DFT results

Q: What does DFT-PBE give for TiNb2TaC4 (P2/m) (+1.6% biaxial strain in the (010) plane)?
A: The calculated electronic band gap is 0.00 eV.

Task: estimate the PBE0@PBE result for Mg2HgZnS4 (Cm) (on the lattice of Mg2HgZnSe4).
Answer: calculated electronic band gap 2.87 eV

Q: What does SCAN give for RuFe₂Co (P4/mmm)?
A: The calculated electronic band gap is 0.00 eV.

Q: What does HSE06@PBE give for BAl₂AsSb₂ (Cm)?
A: The calculated electronic band gap is 0.89 eV.

Q: What does DFT-PBE give for Na₂Al₂SiSb (P4mm)?
A: The calculated electronic band gap is 0.00 eV.

Task: estimate the DFT-PBE result for InAlO₃ (C2/m).
Answer: calculated electronic band gap 2.12 eV

Task: estimate the GW (G₀W₀@PBEsol) result for 4H-SiC (at 2.5 GPa).
Answer: calculated electronic band gap 3.14 eV
Measurements on SiC (4H, P63mc) at ambient pressure find a band gap of 3.2 eV (298 K).

Q: What does B3LYP give for InSe (R3m) (+1.5% biaxial strain in the (0001) plane)?
A: The calculated electronic band gap is 0.94 eV.
Experimentally, unstrained InSe (rhombohedral, R3m) has a band gap of 1.32 eV (indirect).